According to r²SCAN, Hf6MnRu5 (space group Immm, orthorhombic) has a C_abs/V of a small sphere in water (400–700 nm) of 9.5 μm²/μm³ and a C_abs/V of a small sphere in water (700–1350 nm) of 4.1 μm²/μm³. At the r²SCAN level, FeIr3 (space group Imm2, orthorhombic) (remark: metallic, and in good metals electrons carry most of the heat) shows a bulk modulus divided by modulus of rigidity of 2.00, a P-wave velocity V_P of 5.23 km/s, a shear sound velocity of 2.86 km/s, an average acoustic velocity of 3.19 km/s, a Debye temperature θ_D of 396 K and a minimum lattice thermal conductivity of 1.1 W/m-K. According to r²SCAN, Zr2Pd2Al (space group P4/mbm, tetragonal) has a zirconium electric field gradient (V_zz) of 5.04 ×10²¹ V/m², an asymmetry parameter of the electric field gradient at Zr of 0.63, a Zr quadrupolar coupling constant C_Q (absolute value) of 21.4 MHz, a highest-frequency Zr NQR line of 6.03 MHz, a palladium electric field gradient (V_zz) of 12.6 ×10²¹ V/m² and an asymmetry parameter of the electric field gradient at Pd of 0.04. According to r²SCAN, Ti4CoRh (space group P4/mmm, tetragonal) has a volume dependence of the magnetic moment, ∂ln m/∂ln V of 2.38 and an incompressibility K of 155 GPa. According to r2SCAN+rVV10, Rb2Tl2Te2S (space group C2/m, monoclinic) has a Rb 4p PDOS per atom integrated over occupied states of 6.0, a centroid of the occupied Rb 4p PDOS (E_F = 0) of -11.54 eV, a Tl 6s PDOS per atom integrated over occupied states of 1.6, a centroid of the occupied Tl 6s PDOS (E_F = 0) of -5.56 eV, a Tl 6p PDOS per atom integrated over occupied states of 1.4 and a Te 5s PDOS per atom integrated over occupied states of 1.8. At the r2SCAN+rVV10 level, PbLaO2(NO3) (space group Cm) shows an electron effective mass m_e* along the b direction of 2.1 m_e, an effective electron mass at 17° to the [101] direction of 5.6 m_e and an effective electron mass at 27° to the c direction of 6.6 m_e. At the r2SCAN+U level, FeRhO4 (space group P21/c) shows a NN Rh–O separation of 1.92 Å and a NN Fe–O separation of 1.93 Å. At the r2SCAN+rVV10 level, ZnSn3Sb4 (space group R3m, rhombohedral) shows a plasma energy of 1.34 eV, a Fermi velocity v_F (rms) of 3.79 ×10⁵ m/s, a ρλ of 108 ×10⁻¹⁶ Ω m², a smallest principal plasma frequency of 0.68 eV, a largest principal plasma frequency of 1.57 eV and a product of resistivity and electron mean free path along the most favourable axis of 79.5 ×10⁻¹⁶ Ω m². At the r2SCAN+U level, SrV3O8 (space group C2/m, monoclinic) shows a Bader partial charge averaged over Sr sites of 1.71 e, a Bader partial charge averaged over V sites of 2.29 e and a Bader partial charge averaged over O sites of -1.07 e. According to r2SCAN+rVV10, Tl2UPu2Se6 (space group C2/m) has a magnetization of 0.40 T. According to r2SCAN+U, Bi2AlCrO6 (space group R3, rhombohedral) has a site-averaged Cr spin moment (incl. induced contributions) of 3 μB. At the r²SCAN level, Sc2NiCu (space group Fm-3m) shows an imaginary part of the interband dielectric function at 3 eV of 8.6 and an imaginary part of the interband dielectric function at 5 eV of 7.1.